Simulation summary

Q: What does r2SCAN ΔSCF give for an In atom (with a share of the trapped electrons; neighbours O at 2.14, 2.20, 2.31, 2.52 and 2.54 Å; nearest metal In at 3.04 Å; 2.67 Å from the defect) at interstitial H (charge -1; as a hydroxyl; nearest metals In at 2.4 Å, Ga at 2.5 Å, In at 2.5 Å, In at 2.7 Å and Ga at 3.0 Å) in amorphous In-Ga-O with In:Ga = 1:1 (remark: not checked against measurements; a learned potential made the glass; metals trap two of the electrons, and in HSE06 such forms are almost never as stable as charge +1; includes a lasting rearrangement of the glass; without the cell's charged background, about 0.2 eV higher per unit of positive charge)?
A: The core-electron binding energy shift ΔCEBE of In 3d from the In mean in the defect-free film is -0.41 eV.

Task: estimate the DFT-r2SCAN result for a Zn atom (bonded to 4 O; 2.27 Å from the defect) at an O vacancy (charge +2; the missing O was bonded to 1 In and 2 Zn; nearest metals Zn at 1.9 Å, Zn at 2.3 Å, In at 2.4 Å, Zn at 3.3 Å and In at 3.3 Å) in amorphous InGaZnO4 quenched at 270 K/ps (remark: such values missed their lab check; a learned potential made the glass).
Answer: ⁶⁷Zn NQCC (C_Q) -41.0 MHz and electric field gradient asymmetry parameter 0.64